Simulation summary

Task: estimate the PBE+D3 result for potassium hexabromoselenate in Fm3̄m (-2% axial strain in the [111] direction) (remark: doubtful).
Answer: m_e* 0.35 m0

Task: estimate the PBEsol+D3 result for InGa₃Se₄ in P3m1 ((0001) biaxial strain, ε = -1.5%).
Answer: m_e* 0.10 m0

Q: What does DFT (PBE) give for Na2WO4 in Fd-3m (+2.4% biaxial strain in the (001) plane, other dimensions held)?
A: The m_e* is 0.56 m0.

Q: What does DFT (PBEsol) give for Li₂TaNbO₆ in R3̄ (+1% axial strain in the [11̄00] direction) (remark: doubtful)?
A: The m_e* is 0.60 m0.

Task: estimate the DFT (PBEsol) result for YLu₂ScO₆ in R3 ((112̄0) biaxial strain, ε = +0.5%).
Answer: m_e* 0.50 m0

Q: What does DFT (PBE) give for SnSiO₄ in C2?
A: The m_e* is 0.64 m0.

Task: estimate the LDA+U result for TiSi₂O₆ in C2 (remark: doubtful).
Answer: m_e* 3.85 m0

Task: estimate the LAK result for InAlO₃ in I4/mcm.
Answer: m_e* 0.26 m0

Q: What does DFT (PBE) give for ZrHf₃O₈ in P2/m (remark: doubtful)?
A: The m_e* is 0.95 m0.

Task: estimate the WC result for Mg₂SnSiN₄ in I4̄.
Answer: m_e* 0.27 m0

Q: What does DFT (PBE) give for CdZnTe₂ in R3m (+2% axial strain in the [112̄0] direction)?
A: The m_e* is 0.06 m0.

Task: estimate the DFT-LDA result for Mg₆S₃SeTe₂ in P3m1.
Answer: m_e* 0.20 m0